DFT results

crystal & case & functional & remark & result \\
\hline
tellurium-doped GaAs (F-43m) with a dopant concentration of 8.1×10²⁰ atoms/cm³ (3.7% of the arsenic replaced) & neutral dopants arranged periodically, fixed undoped r2SCAN cell, without spin-orbit interaction & HSE06 on r2SCAN geometries & not checked against measurements; the sampled k-points may miss some valleys & Fermi level above the conduction band edge (undoped host with as many electrons in jellium) 0.777 eV \\
Pca2₁ ZrO$_2$ with Y on 3.12% and Ta on 3.12% of the cation sites & stress-free, one Zr$_{30}$YTaO$_{64}$ SQS, homogeneous ferroelectric reversal along the tetragonal-mediated path & HSE06 on r2SCAN+rVV10 geometries & - & calculated band gap (at the transition state) 5.50 eV \\
MeCHO adsorbed on α-cristobalite SiO2(101) with 2.4 OSiMe3 and 2.4 OH per nm² & molecularly adsorbed at 0.61 per nm² & r2SCAN+rVV10 & distant slab atoms move, so it may depend on the cell's size; one of several forms of this termination; at best metastable, as a reacted form is lower in r2SCAN+rVV10 & shortest hydrogen bond (O-H···O, from the surface's H to the acceptor) 1.65 Å; largest change in C-O bond length on adsorption 0.016 Å; largest change in C-C bond length on adsorption -0.011 Å; largest change in C-H bond length on adsorption -0.010 Å \\
H_i in a-In-Ga-Zn-O (In:Ga:Zn = 4:1:1) & 174-atom supercell, sample 7, E$_F$ at the CBM, referenced to ½H$_2$ & HSE06 (relaxed in HSE06) & a learned potential made the glass; the activation energy is too high, to judge by measurements; corrected for the glass's own relaxation & lowest formation energy plus long-range migration barrier (charge +1) -0.06 eV \\